With GGA-PBE, we obtain for monoclinic indium copper oxide In3Cu5O4 (Pm, #6) (at 2 GPa) an atomic volume of 15.9 Å3/atom.
Calculations on hexagonal C2 Si1 Ta1 (P63mc, #186) with GGA-PBE (remark: doubtful) yield a c of 11.07 Å.
With GGA-PBE, we obtain for monoclinic C1 Si1 Sn2 (Cm, #8) an atomic volume of 20.6 Å3/atom.
With GGA-PBEsol, we obtain for beta-lithium gallate an εs of 7.0. When LiGaO2 (Pna21) is measured, the static permittivity is 8.5 (for longitudinal-wave transducer element).
With GGA-PBEsol, we obtain for trigonal lithium silver chloride Li5AgCl6 (P-3m1, #164) a mh* (harmonic average over directions) of 3.443 m_0.
With r2SCAN meta-GGA, we obtain for orthorhombic N3 P1 Sn1 (Amm2, #38) a minimum optical phonon frequency ω_min at the Γ point (imaginary modes negative) of -55.91 1/cm, a mean electronic dielectric constant ε∞ of 4.551 and a n_avg (long-wavelength limit, mean over directions) of 2.133.
With MACE-MPA-0+D3(BJ) (machine-learned potential), we obtain for trigonal indium aluminum antimonide InAl5Sb6 (P31m, #157) a formation energy from the elements of -0.08 eV atom⁻¹.
With GGA-PBEsol, we obtain for an atomically thin sheet of Hf1 S1 Se1 (remark: without LO-TO splitting) an ω_max(Γ) of 310 1/cm.
Calculations on orthorhombic As1 B3 In1 N3 (Pmm2, #25) (at 1 GPa) with DFT-LDA yield a theoretical band gap of 0.00 eV.
Calculations on ZrTiSe4 (P2/m) (-1.5% biaxial strain in the (100) plane) with DFT-LDA yield a N(E) within ~0.2 eV of EF of 0.242 states/eV per atom, an E_strain of 4.586 meV atom⁻¹ and an average in-plane stress (tensile positive) of -2.209 GPa.
With MACE-MPA-0 (machine-learned potential), we obtain for orthorhombic C5 Nb1 Si4 (Imm2, #44) an atomic volume of 11.2 Å3/atom.
Calculations on tetragonal Cu2CdSnS4 (copper cadmium tin sulfide) (I-42m, #121) (fixed Cu2CdSnSe4 cell) with GGA-PBE yield a mean nearest-neighbour distance of 2.511 Å and an average S-site bond length (4 nearest neighbors) of 2.551 Å.